InTaFe2 in Fm-3m / r²SCAN / real dielectric function ε1(633 nm): 3.1 / dielectric loss factor ε″ at 633 nm wavelength: 17
CuPt3Sc2Si4 in P-4m2 / r²SCAN / real dielectric function ε1(633 nm): 0.21 / dielectric loss factor ε″ at 633 nm wavelength: 11
InPt4Tb in F-43m / r²SCAN / real dielectric function ε1(633 nm): 7.9 / dielectric loss factor ε″ at 633 nm wavelength: 27
Au2YSi2 in I4/mmm / r²SCAN / real dielectric function ε1(633 nm): 5.1 / dielectric loss factor ε″ at 633 nm wavelength: 16
La4GeAs2S in P2/m / r2SCAN+rVV10 / real dielectric function ε1(633 nm): 5.5 / dielectric loss factor ε″ at 633 nm wavelength: 7.9
SnPd3Te in Pmc21 / r²SCAN / real dielectric function ε1(633 nm): -8.2 / dielectric loss factor ε″ at 633 nm wavelength: 19
Hf2MgC in R-3m / r²SCAN / real dielectric function ε1(633 nm): -0.64 / dielectric loss factor ε″ at 633 nm wavelength: 22
Pd5Au6In in Cmmm / r²SCAN / real dielectric function ε1(633 nm): -7.7 / dielectric loss factor ε″ at 633 nm wavelength: 15
HoIrGe in Pnma / r²SCAN / real dielectric function ε1(633 nm): 6.2 / dielectric loss factor ε″ at 633 nm wavelength: 13
Ca2Au2Zn in Immm / r²SCAN / real dielectric function ε1(633 nm): -15 / dielectric loss factor ε″ at 633 nm wavelength: 7.6
GaCo3 in I4/mmm / r²SCAN / real dielectric function ε1(633 nm): -7.9 / dielectric loss factor ε″ at 633 nm wavelength: 17
Ti2Zr2Mg3 in Cmmm / r²SCAN / real dielectric function ε1(633 nm): -11 / dielectric loss factor ε″ at 633 nm wavelength: 34
Ir4MgCa2P3 in P-4m2 / r²SCAN / real dielectric function ε1(633 nm): 1.9 / dielectric loss factor ε″ at 633 nm wavelength: 18
Ga3PtRh2Sc3 in P-62m / r²SCAN / real dielectric function ε1(633 nm): 3.4 / dielectric loss factor ε″ at 633 nm wavelength: 14
ZrRhPdGa in I-4m2 / r²SCAN / real dielectric function ε1(633 nm): 12 / dielectric loss factor ε″ at 633 nm wavelength: 24
SnAgSrBa in F-43m / r²SCAN / real dielectric function ε1(633 nm): 2.9 / dielectric loss factor ε″ at 633 nm wavelength: 9.9
TiYGe in I4/mmm / r²SCAN / real dielectric function ε1(633 nm): 7.5 / dielectric loss factor ε″ at 633 nm wavelength: 19
V2ZrB6 in P6/mmm / r²SCAN / real dielectric function ε1(633 nm): -1.3 / dielectric loss factor ε″ at 633 nm wavelength: 16
AuMg2Ge in Pmmn / r²SCAN / real dielectric function ε1(633 nm): -25 / dielectric loss factor ε″ at 633 nm wavelength: 18
Ir4La2GeSb3 in P-4m2 / r²SCAN / real dielectric function ε1(633 nm): 3.0 / dielectric loss factor ε″ at 633 nm wavelength: 13
GaPd3La2 in Fmmm / r²SCAN / real dielectric function ε1(633 nm): -2.2 / dielectric loss factor ε″ at 633 nm wavelength: 11
Hf6C3O2N in C2/m / r²SCAN / real dielectric function ε1(633 nm): -8.4 / dielectric loss factor ε″ at 633 nm wavelength: 10
TlTb2 in Pmmn / r²SCAN / real dielectric function ε1(633 nm): 0.56 / dielectric loss factor ε″ at 633 nm wavelength: 17
Pd2NbSe3 in P21/m / r2SCAN+rVV10 / real dielectric function ε1(633 nm): 8.7 / dielectric loss factor ε″ at 633 nm wavelength: 11
MgSr3O in Pm-3m / r2SCAN+rVV10 / real dielectric function ε1(633 nm): 0.58 / dielectric loss factor ε″ at 633 nm wavelength: 8.0
MgHfPdAg in F-43m / r²SCAN / real dielectric function ε1(633 nm): -2.3 / dielectric loss factor ε″ at 633 nm wavelength: 7.8
GaPd2BaSb in P4/nmm / r²SCAN / real dielectric function ε1(633 nm): -6.8 / dielectric loss factor ε″ at 633 nm wavelength: 9.2
Y4CO3 in P2/c / r²SCAN / real dielectric function ε1(633 nm): -3.6 / dielectric loss factor ε″ at 633 nm wavelength: 1.1
BiGa3Au4La2 in P-4m2 / r²SCAN / real dielectric function ε1(633 nm): -3.6 / dielectric loss factor ε″ at 633 nm wavelength: 18
In2Pt9Nb in P4/mmm / r²SCAN / real dielectric function ε1(633 nm): 8.7 / dielectric loss factor ε″ at 633 nm wavelength: 43
ZnAuO2 in R-3m / r²SCAN / real dielectric function ε1(633 nm): -2.2 / dielectric loss factor ε″ at 633 nm wavelength: 1.7
Ga3Ir2Ba in Cmcm / r²SCAN / real dielectric function ε1(633 nm): -6.0 / dielectric loss factor ε″ at 633 nm wavelength: 14